Simulation summary

| crystal | space group | theory | result |
|---|---|---|---|
| ordered Ge1.5Si1.5N4 | C2, monoclinic | r2SCAN+D3(BJ) | calculated min. direct gap 3.671 eV |
| GaAl2AsSb2 | Pm, monoclinic | PET-OMat-S (machine-learned potential) | bulk elastic modulus 51 GPa |